DFT results

Within MACE-MPA-0 (machine-learned potential), Mn₈CN in Fm3̄m, #225 is found to have a shear sound speed (polycrystalline) of 3.718 km/s and a θ_D from the mean sound velocity of 556.9 K.
Within HISS, the (110) surface of FePt₄ in I4/m, #87 (film 8.7 angstroms in thickness) (remark: doubtful: the cells may be in different spin or electronic states, so their differences needn't come from the stated change) is found to have a work function φ of 5.32 eV.